{"formula": "dimerized Si(100) (2×1) with a monolayer of F, one on each dimer atom", "case": "surface Si atom (bonded to 2 Si, and to O of the adsorbate; 1.4 Å below the adsorbate-free surface's top heavy atom) beside intact adsorbed MoO2Cl2, surface concentration Γ = 0.85 nm⁻²", "xc": "HSE06 ΔSCF on r²SCAN+rVV10 geometries", "remark": "its lab check passed, but had no case like this; a bond of the surface opens", "Si 2p3/2 core-level binding energy (CLBE, from the surface's pre-adsorption vacuum level, aligned to one measured peak) [eV]": 106.35, "Si 2p3/2 CLS relative to the substrate component [eV]": 0.63}